{"compound": "Rb2HfF6", "space_group": "P-3m1", "method": "r²SCAN", "ρ_calc [g/cm³]": 4.99, "formation energy with respect to competing phases [meV atom⁻¹]": -21, "cohesive energy [eV atom⁻¹]": 5.16}
{"compound": "Na11Si6As5Te22", "space_group": "C2, #5", "method": "r2SCAN+rVV10", "E_f [eV atom⁻¹]": -0.5}
{"compound": "Li13Sn5", "space_group": "P-3m1", "method": "r²SCAN", "net spin moment [μB/atom]": 0.0}
{"compound": "Ag3CuS2", "space_group": "Pmmn", "method": "r²SCAN", "E_f [eV atom⁻¹]": -0.1}